First-principles data

| Formula | Space group | Theory | p-type dopability limit above the valence band edge [eV] |
|---|---|---|---|
| K2CdTe2 | Ibam | the study of doping limits (r2SCAN+rVV10, against HSE06's band edges) | 0.18 |